{"formula": "PmUSn3", "sg": "Cmmm", "xc": "r²SCAN", "formation energy per atom [eV/atom]": -0.47}
{"formula": "NiPd6Hg5", "sg": "P4/mmm", "xc": "r²SCAN", "formation energy per atom [eV/atom]": -0.17}
{"formula": "Cs2IF", "sg": "R-3m", "xc": "r²SCAN", "formation energy per atom [eV/atom]": -2.24}
{"formula": "PtGaAlO5", "sg": "P2/c", "xc": "r²SCAN", "formation energy per atom [eV/atom]": -1.90}
{"formula": "La3NiO4", "sg": "P-3m1", "xc": "r²SCAN", "formation energy per atom [eV/atom]": -3.10}
{"formula": "YCoSi2", "sg": "Cmcm", "xc": "revTPSS", "formation energy per atom [eV/atom]": -0.87}
{"formula": "TaRh3Ge3", "sg": "Pnma", "xc": "r²SCAN", "formation energy per atom [eV/atom]": -0.34}
{"formula": "B24C3O2", "sg": "Cm", "xc": "r2SCAN+rVV10", "formation energy per atom [eV/atom]": -0.43}